Calculated properties

compound  space group  theory  remark  E_f [eV atom⁻¹]  observed
Al4Zr5Hf3  Cm  PET-OMat-S (machine-learned potential)  -  -0.21  -
In2SbTe  P4/mmm  TM  -  -0.16  -
SbOCl2Br  C2/m  HSE06+D3(BJ)  -  -0.85  -
HgCdTe2  R3m  MACE-MPA-0 (machine-learned potential)  -  -0.34  -
ZnPdPtZr  Imm2  TPSS  doubtful: it includes the strain energy of another functional's geometry  -0.76  -
InCoSc2  P4/mmm  WC  doubtful: it includes the strain energy of another functional's geometry  -0.45  -
LiCN  Pmmn  MACE-MPA-0 (machine-learned potential)  doubtful: it relaxed to a cell whose proportions differ from the given one's by over 8%  -0.32  LiCN (Pnma): formation enthalpy -121 kJ/mol
Zn2HgTe3  Imm2  optB88-vdW  -  -0.32  -